Simulation summary

Task: estimate the DFT (r2SCAN) result for the Rh5RuY6(010) surface in Cmmm (7.2-Å-thick slab).
Answer: electron work function 3.80 eV

Q: What does r²SCAN+SOC give for a neutral Pd vacancy (site 3 of 4) in Hf2Pd9Bi in P4/mmm (24-atom cell, from the pure elements) (remark: doubtful: it includes the strain energy of another functional's geometry)?
A: The formation enthalpy is 2.25 eV.

Task: estimate the DFT (r2SCAN) result for AuBaMgZn in R3m.
Answer: volume 27.4 A^3/atom

Q: What does hybrid DFT (HSE06) give for a neutral O interstitial defect in BiPt2Sb in P-6m2 (supercell size: 32 atoms)?
A: The electronic DOS in a window of about ±0.4 eV centered on the Fermi energy is 0.413 states/eV per atom.

Task: estimate the hybrid DFT (HSE06) result for BaSrTe2 in R-3m.
Answer: theoretical widest DOS gap near the Fermi level EF 2.365 eV and theoretical HOMO-LUMO energy gap ΔEHL 2.365 eV

Q: What does DFT-PBEsol give for the neutral vanadium self-interstitial in MgO6Sc2V in P1 (pure-element reservoirs, 30-atom supercell)?
A: The formation enthalpy is 0.40 eV.

Q: What does hybrid DFT (HSE06) give for Pb substituting for Ge in Zr4Co7Ge6 in Im-3m (1 in 12)?
A: The electronic DOS in a window of about ±0.4 eV centered on the Fermi energy is 0.412 states/eV per atom.

Task: estimate the vdW-DF2 result for a neutral Zn-on-La antisite defect in AgGe3La2Zn4 in P-4m2 (pure-element reservoirs, 30-atom supercell) (remark: doubtful: it includes the strain energy of another functional's geometry).
Answer: formation enthalpy 2.51 eV

Task: estimate the PBEsol+SOC result for the InPd2Pu2(100) surface in P4/mbm (3.7-Å-thick slab) (remark: not the ground state).
Answer: electron work function 3.06 eV

Task: estimate the vdW-DF3-opt1 result for Ag2CaZn2 in I4/mmm.
Answer: electronic DOS in a window of about ±0.2 eV centered on the Fermi energy 0.446 states/eV per atom

Task: estimate the hybrid DFT (HSE06) result for the AgCu3(110) surface in P4/mmm (5.7-Å-thick slab).
Answer: electron work function 4.41 eV

Q: What does hybrid DFT (HSE06) give for the Ge2La3Ni3(001) surface in Cmcm (7.9-Å-thick slab)?
A: The electron work function is 3.24 eV.